Simulation summary

Ti3AlC2 in P63/mmc
functional: HISS
V/N: 12 Å³ per atom

In4 K1 Rb1 Te4 Tl2 in C2/m, #12
functional: SevenNet-l3i5 (machine-learned potential)
V/N: 36 Å³ per atom

Mg3 O2 Se1 in Immm, #71
functional: r2SCAN+D3(BJ)
V/N: 13 Å³ per atom

Pd2 Ta3 in I4/mmm, #139, (001)-plane biaxial strain: -2%
functional: SevenNet-0 (machine-learned potential)
V/N: 17 Å³ per atom